DFT results

crystal & system & theory & remark & result \\
\hline
SiH3 adsorbed on silicon-terminated C54-TiSi2(111) after deposition of 8.8 at./nm² of silicon & 1.36 nm² cell & rev-vdW-DF2 & - & net Bader charge on the adsorbate 0.22 e; work function change on adsorption -0.22 eV; highest harmonic wavenumber of the adsorbate 2164 cm-1 \\
hydroxylated (-111) surface of monoclinic HfO2 with 2.3 terminal and 2.3 bridging OH groups per nm² & surface Hf atom (bonded to 6 O, and to O of the adsorbate; 1.7 Å below the adsorbate-free surface's top heavy atom) beside adsorbed atomic O, coverage 0.76 per nm² & HSE06 ΔSCF on r²SCAN+rVV10 geometries & its lab check passed, but had no case like this; its calibration, in a metal, may not carry over; less sure for a transition metal in a compound & core-level Hf 4f7/2 binding energy (from the vacuum level of the adsorbate-free surface, calibrated to one measured line) 21.38 eV \\